Simulation summary

Formula; Symmetry; Method; Formation enthalpy [eV atom⁻¹]
Pb3Te4; C2/m; vdW-DF2; -0.34